Simulation summary

| Compound | Space group | Functional | Density ρ [g/cm³] | E_coh [eV per atom] | Total density of states (TDOS) at EF [per eV per atom] |
|---|---|---|---|---|---|
| MgTa2B6 | #191 | DFT-PBE | 9.08 | 6.71 | 0.16 |